DFT results

Ti3RhSi3 in Cmcm was studied in r²SCAN, where its interband ε2 (0.5 eV) equals 82, its interband ε2 (0.75 eV) equals 54, its interband ε2 (1 eV) equals 41, its interband ε2 (1.25 eV) equals 29, its interband ε2 (1.5 eV) equals 25 and its interband ε2 (2 eV) equals 19.
Cl6 Li1 Pb1 Sm1 in P-31c was studied in r2SCAN+rVV10 (remark: 4f levels left out), where its energy above hull equals 59 meV/atom, its density equals 3.94 g/cm³ and its formation energy with spin-orbit coupling equals -2.091 eV/atom.
Er1 Hg1 in Pm-3m was studied in r²SCAN (remark: metallic, and in good metals electrons carry most of the heat), where its electronic thermal conductivity by Wiedemann Franz at 300 K equals 25 W/(m K), its bulk over shear modulus equals 2.49, its longitudinal sound speed equals 3.11 km/s, its transverse sound speed equals 1.59 km/s, its mean sound speed equals 1.78 km/s, its Debye temperature equals 183 K and its minimum lattice thermal conductivity equals 0.42 W/(m K).
Within r²SCAN, Ag1 Au3 Mg5 in P6_3/mcm is found to have a plasma frequency of 6.16 eV, a rms Fermi velocity of 10.0 ×10⁵ m/s, a resistivity times mean free path of 13.6 ×10⁻¹⁶ Ω m², a lowest plasma frequency of 6.00 eV, a highest plasma frequency of 6.47 eV and a resistivity times mean free path along best axis of 12.0 ×10⁻¹⁶ Ω m².
Ag1 Bi1 O7 P2 in P2_1/c was studied in r2SCAN shifted to the HSE06 gap + spin-orbit coupling, where its refractive index at 589 nm (along b) equals 1.88, its refractive index at 589 nm (at 55° from c) equals 1.88 and its refractive index at 589 nm (at 33° from a) equals 1.90.
Cd1 Hg2 Se1 Te2 in Cmc2_1 was studied in r2SCAN+rVV10, where its elastic constant (C11) equals 63.6 GPa, its elastic constant (C12) equals 40.0 GPa, its elastic constant (C13) equals 31.6 GPa, its elastic constant (C22) equals 62.8 GPa, its elastic constant (C23) equals 32.0 GPa and its elastic constant (C33) equals 77.2 GPa.
Within r²SCAN, Nb1 Te1 Ti2 in P4/mmm is found to have an electrons per atom (filled shells, Ti 3d) of 2.9, a band centre from the Fermi level (filled shells, Ti 3d) of -1.52 eV, an electrons per atom (filled shells, Nb 4d) of 4.5, a band centre from the Fermi level (filled shells, Nb 4d) of -1.66 eV, an electrons per atom (filled shells, Te 5s) of 1.6 and a band centre from the Fermi level (filled shells, Te 5s) of -13.11 eV.
Within r²SCAN, Al2 Hf1 Pd4 Zr1 in P-6m2 is found to have a mean interband ε2 from 800 to 2500 nm of 21.
Within r²SCAN, C2 N1 O3 Sc6 in C2/m is found to have an absorption of a small sphere in water (400 to 700 nm) of 10 μm²/μm³ and an absorption of a small sphere in water (700 to 1350 nm) of 19 μm²/μm³.
Within r²SCAN, Ba3 Dy1 O9 Ru2 in P6_3/mmc is found to have an electrons per atom (filled shells, Ba 5p) of 5.9, a band centre from the valence band top (filled shells, Ba 5p) of -12.12 eV, an electrons per atom (filled shells, Dy 5d) of 1.4, a band centre from the valence band top (filled shells, Dy 5d) of -3.84 eV, an electrons per atom (filled shells, Ru 4d) of 5.7 and a band centre from the valence band top (filled shells, Ru 4d) of -4.37 eV.
Within HSE, Tl2HgSnBr4 in C2/m is found to have a theoretical least direct gap of 2.18 eV, a theoretical band gap with spin-orbit coupling of 1.91 eV and a theoretical least direct gap with spin-orbit coupling of 2.02 eV.
Au3 Mn1 Zn5 in P6_3/mcm was studied in r²SCAN, where its mean Bader charge (Mn) equals 0.74 e, its mean Bader charge (Au) equals -0.95 e and its mean Bader charge (Zn) equals 0.42 e.